According to PBEsol, Ge2NiSi2V3 in Pmm2, no. 25 has a density of states within about 0.2 eV of the Fermi energy of 0.700 states/eV per atom.